Simulation summary

low-density amorphous InGaZnO$_{4}$ (5.53 g/cm³), O atom (bonded to 1 In, 1 Ga and 1 Zn; 2.92 Å from the defect) at an O vacancy holding one H (charge -1; as H on metal; the missing O was bonded to 1 In, 2 Ga and 1 Zn; nearest metals Ga at 1.8 Å, In at 2.5 Å, Ga at 2.5 Å, Zn at 2.7 Å and Zn at 2.9 Å) | LAK on r2SCAN geometries (remark: such values missed their lab check; a learned potential made the glass; it may ionize in a larger cell; metals trap two of the electrons, and in HSE06 such forms are almost never as stable as charge +1; includes a lasting rearrangement of the glass) | ¹⁷O quadrupole coupling C_Q (eQV_zz/h): -4.38 MHz